r2SCAN+D3 predicts that orthorhombic GeS [Pnma, No. 62] has a formation energy of -0.28 eV per atom. As measured, GeS (Pnma) has a formation enthalpy of -69 kJ/mol (298 K).